At the DFT-r2SCAN level, orthorhombic Sc<sub>3</sub>Pd<sub>4</sub>P<sub>4</sub> (space group Immm) shows a calculated E<sub>gap</sub> of 0.00 eV.
At the DFT-r2SCAN level, monoclinic Y<sub>3</sub>Au<sub>4</sub>In<sub>7</sub> (space group C2/m) shows a calculated E<sub>gap</sub> of 0.00 eV.
At the DFT-r2SCAN level, rhombohedral Li<sub>4</sub>MnU<sub>3</sub>Se<sub>8</sub> (space group R-3m) shows a calculated E<sub>gap</sub> of 0.00 eV.
At the DFT-HSE06 level, Li5AlCl8 (space group Cmmm) shows a calculated E<sub>gap</sub> of 6.78 eV.